r2SCAN gives Ba2CuO3 (Immm) (-2.4% uniaxial strain along [010]) a DOS within ~0.2 eV of EF of 0.117 states/eV per atom, an E_strained − E_unstrained of 4.083 meV per atom and a longitudinal stress in uniaxial tension (+) or compression (−) of -3.057 GPa.

r2SCAN gives Ru3Ni (Pmm2) (+1.5% biaxial strain in the (001) plane) a DOS within ~0.2 eV of EF of 0.986 states/eV per atom, an average vF of 3.687 10⁵ m/s, an E_strained − E_unstrained of 9.660 meV per atom and a half-trace of the in-plane stress tensor (compression negative) of 8.218 GPa.